DFT results

[PBEsol ΔSCF on r2SCAN+rVV10 geometries] hydroxylated monoclinic HfO2(-111) surface (2.3 terminal OH/nm², 2.3 bridging OH/nm²), surface Hf atom (bonded to 6 O, and to O of the adsorbate; 1.5 Å below the adsorbate-free surface's top heavy atom; one of 2 alike) beside intact adsorbed Hf(OiPr)4, coverage 0.57 per nm² (remark: its lab check passed, but had no case like this; its calibration, in a metal, may not carry over; less sure for a transition metal in a compound): binding energy Eb of the hafnium 4f7/2 level with respect to the vacuum level of the surface without adsorbates (calibrated to one measured line) = 20.99 eV